Calculated properties

When a neutral Sn vacancy (next to 4 Mg and 8 Sn) in MgSn2 in R32 (24-atom cell, Sn-rich) is calculated with PBEsol, the defect formation energy is 0.53 eV.